First-principles data

α-quartz SiO2 [P3221], defect pair of a Hf dopant on a Si site and a C dopant on a Si site (Hf_Si–C_Si), lowest-energy structure taken separately for each charge | r2SCAN meta-GGA (remark: not checked against measurements) | defect relaxation volume for q = 0: -2.3 Å^3 | formation energy sensitivity to equibiaxial tensile strain in the (001) plane for the defect with charge 0, ∂E_form/∂ε: 4 meV/% | minimum ∂E_form/∂ε over orientations, uniaxial tension along [100] with lateral relaxation, charge state 0: -48 meV/% | dE_f/dε for uniaxial stress ∥ [100] (ε > 0 in tension, q = 0, max. over orientations): 76 meV/%
ordered Hf0.5Zr0.5O2 [Pc], defect pair of a H interstitial defect and a W dopant on a Hf site (H_i–W_Hf), polar orthorhombic phase, Hf and Zr in alternate (001) planes, charge -2, spin 1/2, about C1 symmetry, nucleus: Hf with 7 O at 2.03 to 2.31 Å, 3.83 Å from the atom with the most spin | PBEsol on HSE06 geometries | N↑ − N↓ in the atom's Voronoi cell: 0.001 electrons
restructured bare (001) surface of monoclinic ZrO2 following uptake of 0.9 HBr per nm², reaction HBr(g) → HBr(surface, split or whole), 1.07 nm^2 surface supercell | r²SCAN+rVV10 (remark: not checked against measurements) | average reaction energy from zero to this coverage: -2.89 eV
B_C with additional H in the near-interface region of SiO2/4H-SiC(11-20), 2.2 Å into the 4H-SiC from interface 1 | r2SCAN meta-GGA (remark: one site in one model; one charge is only metastable; the passivant doesn't stay bonded at the defect; the same calculation in HSE06 missed its lab check) | ε(-1/-2) − E_VBM, 4H-SiC: 3.10 eV
Pt [Fm-3m], (3 -1 1) surface, unreconstructed, vicinal to (100) | RPBE on rescaled PBEsol geometries (remark: not checked against measurements) | WF: 5.39 eV
TiO2 (anatase, 16 f.u.) with Be on 1 of the Ti sites and F on 2 of the O sites, energetically preferred among sampled configurations, mechanically free, P1 structure, axes a ≤ b of the anatase parent cell | r²SCAN+rVV10 (remark: this method missed its lab check; the cell is polar, so this may be a frozen ferroelectric's response) | soft-mode fraction of the ionic dielectric constant along c: 0.19
amorphous Ru72B28 with one Ru atom replaced by K, avg. over sites | RPBE on r²SCAN geometries (remark: not checked against measurements; a learned potential made the glass) | site-substitution energy against elemental bulk K and Ru: 4.86 eV
AlN, defect pair of an Al vacancy defect and a Si dopant on an Al site (Vac_Al–Si_Al), charge -1, spin 1/2, about C1 symmetry, nucleus: Al with 4 N at 1.89 to 1.90 Å, 4.62 Å from the atom with the most spin | r²SCAN on HSE06 geometries | ²⁷Al nuclear quadrupole coupling constant (NQCC): 1.69 MHz | N↑ − N↓ in the atom's Voronoi cell: 0.004 electrons